Calculated properties

According to GGA-PBEsol, a neutral krypton interstitial (Kr_{i}) in Sn2GeTe4 in #2 (35-atom supercell) has a DOS within ~0.4 eV of EF of 0.427 states/eV per atom.
According to HSE, a neutral In interstitial in In3AlPAs3 in Pm (32-atom cell, from the pure elements) (remark: doubtful: it includes the strain energy of another functional's geometry) has a formation enthalpy of 3.78 eV.
At the BLYP level, the (110) face of TiRu2Ni3Al4 in #99 (8.4 Å thick) (remark: doubtful: it includes the strain energy of another functional's geometry) shows a surface energy γ of 1.17 J/m2.
At the GGA-PBEsol level, a thin (11-20)-oriented layer of KIrS2 (thickness ≈ 11 Å, indices referred to the ordered cell, Rb substituted for the outermost K) shows an average nearest-neighbor distance of 2.511 Å, a thickness d from the bottommost to the topmost atom of 10.95 Å and a separation between a replacement atom and the closest atom in the rest of the thin film of 3.214 Å.